Calculated properties

| Formula | Space group | System | Method | Remark | Isotropic ⁹¹Zr hyperfine coupling a [MHz] |
|---|---|---|---|---|---|
| monoclinic ZrO$_2$ | - | Y–H complex (Y$_\text{Zr}$–H$_\text{i}$), charge -1, spin 1/2, about C1 symmetry, nucleus: Zr with 7 O at 2.08 to 2.26 Å, 3.24 Å from the atom with the most spin | HSE | hardly checked against measurements for such a metal; this charge is never the stable one; much of the isotropic part may be the PAW potential's error; the isotropic part is numerically unsure by about 3 MHz; the orbital term is left out, and may be large; the isotropic part lacks core polarization | 30.1 |
| ordered Hf$_{0.5}$Zr$_{0.5}$O$_2$ | Pc | La–vacancy complex (La$_\text{Hf}$–V$_\text{O}$), polar orthorhombic phase, Hf and Zr in alternate (001) planes, charge +2, spin 1/2, on the O site with 2 Hf and 1 Zr at a mean 2.11 Å, about C1 symmetry, nucleus: Zr with 7 O at 2.03 to 2.28 Å, 2.28 Å from the atom with the most spin | DD-PBE0 on HSE06 geometries | the defect's images may have set the spin's place; the isotropic part is numerically unsure by about 3 MHz; the isotropic part lacks core polarization | 4.74 |